tetragonal lead hafnium titanium oxide (Pb2HfTiO6) (P4mm, #99) by SevenNet-l3i5+D3(BJ) (machine-learned potential) → formation energy -2.50 eV/atom